First-principles data

Rb3Tl2I5 (C2/m), strontium-on-rubidium substitution, site 4i at 0.2 0 0.8 / r²SCAN+rVV10 with HSE06 band edges (remark: further charges may be stable) / transition level above valence band (+1/0): 3.10 eV / transition level below conduction band (+1/0): 0.70 eV
MgZn2S3 (Imm2), sulfur vacancy, site 4d at 0 0.17 0.26 / DFT-HSE06 / transition level above valence band (+2/0): 1.93 eV / transition level below conduction band (+2/0): 1.76 eV / transition level above valence band (0/-1): 3.34 eV / transition level below conduction band (0/-1): 0.35 eV / transition level above valence band (-1/-2): 3.56 eV / transition level below conduction band (-1/-2): 0.13 eV
CoP3 (Im-3), carbon-on-phosphorus substitution / DFT-HSE06 / transition level above valence band (0/-1): 0.00 eV / transition level below conduction band (0/-1): 0.19 eV
h-BN, boron vacancy complexed with a magnesium-on-boron substitution / PBE0 (remark: Mg_B–v_B(0) can rearrange into a lower defect; Mg_B–v_B(0) has rearranged away from the named sites; Mg_B–v_B(-1) has rearranged away from the named sites; Mg_B–v_B can rearrange into a lower defect) / transition level above valence band (0/-1): 2.41 eV
Ag3NSeO3 (R3c), nickel-on-silver substitution / r²SCAN with HSE06 band edges / transition level above valence band (+1/0): 1.37 eV / transition level below conduction band (+1/0): 0.48 eV
orthorhombic Lu2Mo3O12, niobium-on-molybdenum substitution, site 8d at 0.14 0.39 0.38 / DFT-HSE06 / transition level above valence band (+2/+1): 1.22 eV / transition level below conduction band (+2/+1): 4.26 eV / transition level above valence band (+1/-1): 1.70 eV / transition level below conduction band (+1/-1): 3.78 eV
Si2N2O (Cmc21), N on O's site next to a vacancy of O / PBE0 / transition level above valence band (+2/+1): 1.23 eV / transition level above valence band (+1/0): 2.27 eV / transition level above valence band (0/-1): 2.49 eV / transition level above valence band (-1/-2): 6.64 eV
Hf2N2S (Immm), S vacancy / r²SCAN with HSE06 band edges / transition level above valence band (+2/+1): 1.28 eV / transition level below conduction band (+2/+1): 1.92 eV / transition level above valence band (+1/0): 1.91 eV / transition level below conduction band (+1/0): 1.29 eV / transition level above valence band (0/-1): 2.78 eV / transition level below conduction band (0/-1): 0.42 eV
palmierite-type Ba3(PO4)2, interstitial hydrogen / r²SCAN with HSE06 band edges / transition level above valence band (+1/-1): 4.75 eV / transition level below conduction band (+1/-1): 2.25 eV
ScInS2 (R-3m), sulfur vacancy / r²SCAN with HSE06 band edges / transition level above valence band (+2/0): 0.59 eV / transition level below conduction band (+2/0): 0.24 eV
wurtzite ZnO (P63mc), lithium-on-zinc substitution complexed with a copper-on-zinc substitution / DFT-HSE06 / transition level above valence band (0/-1): 0.70 eV / transition level below conduction band (0/-1): 1.83 eV
diamond cubic Si (Fd-3m), Ge on Si's site next to interstitial N / DFT-HSE06 / transition level above valence band (+1/0): 0.51 eV / transition level below conduction band (+1/0): 0.63 eV / transition level above valence band (0/-1): 0.93 eV / transition level below conduction band (0/-1): 0.21 eV
Bi3Al5O12 (Ia-3d), oxygen vacancy / DFT-HSE06 (remark: further charges may be stable) / transition level above valence band (+2/0): 2.55 eV / transition level below conduction band (+2/0): 1.81 eV / transition level above valence band (0/-2): 3.23 eV / transition level below conduction band (0/-2): 1.13 eV
Cu2GaBS4 (I-4), beryllium-on-boron substitution / r²SCAN with HSE06 band edges / transition level above valence band (0/-1): 0.09 eV / transition level below conduction band (0/-1): 2.99 eV
Ba4SeS3 (Cmmm), S on Se's site / r²SCAN+rVV10 with HSE06 band edges (remark: Its formation energy is below zero at every Fermi level, so either the crystal takes up this defect in bulk, or a competing phase that would limit it isn't listed) / transition level above valence band (+1/0): 0.10 eV / transition level below conduction band (+1/0): 2.89 eV
BaCu2O2 (I41/amd), interstitial hydrogen / DFT-HSE06 / transition level above valence band (+1/0): 1.75 eV / transition level below conduction band (+1/0): 0.83 eV / transition level above valence band (0/-1): 1.75 eV / transition level below conduction band (0/-1): 0.83 eV
TiAs2O7 (C2/c), oxygen vacancy, site 8f at 0.24 0.01 0.92 / DFT-HSE06 (remark: further charges may be stable) / transition level above valence band (+2/0): 2.35 eV / transition level below conduction band (+2/0): 2.23 eV
Mg2ZnP2 (P3m1), phosphorus vacancy, site 1a at 0 0 0.61 / r²SCAN with HSE06 band edges (remark: further charges may be stable) / transition level above valence band (+3/+2): 0.10 eV / transition level below conduction band (+3/+2): 1.55 eV / transition level above valence band (+2/+1): 0.27 eV / transition level below conduction band (+2/+1): 1.38 eV / transition level above valence band (+1/0): 1.22 eV / transition level below conduction band (+1/0): 0.43 eV
Hf2ZrPt4Sb4 (I-42m), antimony vacancy, site 4e at 0 0 0.27 / r²SCAN with HSE06 band edges / transition level above valence band (0/-1): 0.59 eV / transition level below conduction band (0/-1): 0.87 eV / transition level above valence band (-1/-2): 1.17 eV / transition level below conduction band (-1/-2): 0.30 eV / transition level above valence band (-2/-3): 1.33 eV / transition level below conduction band (-2/-3): 0.14 eV
CdBeS2 (Pna21), Li on Cd's site / r²SCAN with HSE06 band edges (remark: further charges may be stable) / transition level above valence band (0/-1): 0.45 eV / transition level below conduction band (0/-1): 3.14 eV
ilmenite-type ZnGeO3 (R-3), F on O's site / DFT-HSE06 / transition level above valence band (+1/0): 4.40 eV / transition level below conduction band (+1/0): 0.02 eV
Ag2In2SeS3 (C2), nickel-on-indium substitution / DFT-HSE06 / transition level above valence band (0/-1): 0.29 eV / transition level below conduction band (0/-1): 1.05 eV
PbAs2O6 (P-31m), manganese-on-arsenic substitution / DFT-HSE06 (remark: further charges may be stable) / transition level above valence band (-1/-2): 2.46 eV / transition level below conduction band (-1/-2): 1.40 eV
Sr5SeS4 (C2/m), strontium vacancy, site 2a at 0 0 0 / r²SCAN+rVV10 with HSE06 band edges / transition level above valence band (-1/-2): 0.88 eV / transition level below conduction band (-1/-2): 2.42 eV